DFT results

crystal, space group, case, method, remark, result
cobalt disilicide, Fm-3m, "vacancy-mediated migration of Bi, Si-site substitutional–vacancy pair, vacancy also on the Si site", r2SCAN meta-GGA, -, Bader charge on Bi at the saddle point 0.21 e; magnetic moment of Bi at the transition state 0 μB; saddle-point relaxation volume 6.8 Å³; minimum Bi-Co distance at the transition state 2.50 Å; minimum Bi-Si distance at the transition state 2.74 Å
reaction 5/2 Zr(CH3)2Cp2(g) + Si2Cl6(g) + 10 H2(g) → ZrSi2(s) + 3/2 ZrCl4(g) + 15 C2H4(g), -, -, optB88-vdW//rev-vdW-DF2, "this method missed its lab check, putting depositions too far uphill", electronic reaction energy ΔE_r 2.07 eV; reaction free energy at 200 °C with each gas at 1 bar -0.66 eV; reaction free energy at 300 °C with each gas at 1 bar -1.48 eV; reaction free energy at 400 °C with each gas at 1 bar -2.24 eV
amorphous Ga-Zn-O with Ga:Zn = 1:2, -, "Zn atom (bonded to 4 O; 3.21 Å from the defect) at an O vacancy holding one H (charge -1; as H on metal; the missing O was bonded to 4 Zn; nearest metals Zn at 1.8 Å, Zn at 1.8 Å, Zn at 2.0 Å, Zn at 2.2 Å and Ga at 3.1 Å)", r2SCAN meta-GGA, "not checked against measurements; a learned potential made the glass; it may ionize in a larger cell; metals trap two of the electrons, and in HSE06 such forms are almost never as stable as charge +1; without the cell's charged background, about 0.2 eV higher per unit of positive charge; with the core hole its sign may differ", initial-state zinc 1s core-electron binding energy minus its mean value in the film without defects 0.15 eV; initial-state Zn 1s core-level shift (CLS) from the same atom's binding energy in the pristine structure -0.02 eV
"H3O⁺-driven hydrolytic Si–C bond breaking in aqueous solution for SiF3–C2H5, a cluster model of an unexposed or plasma-treated low-k film", -, "microsolvated by 3 extra waters, 1 mol/L etchant, associative route", ωB97M-V/C-PCM//B3LYP-D4, "this method missed its lab check; in ωB97M-V/SMD it lies below a neighboring minimum, so is no barrier from that side; probably too high, as the hydronium must stay beside the bond", Gibbs free energy change at 25 °C from the separated reactants to transition state 1 (Si-O bond-forming step) 81.8 kJ mol⁻¹